Calculated properties

compound  space group  system  theory  remark  top optical phonon [cm⁻¹]
alpha-SnS  Pnma  -1.5% uniaxial strain along [010]  PET-MAD-S 1.6 (machine-learned potential)  without LO-TO splitting  278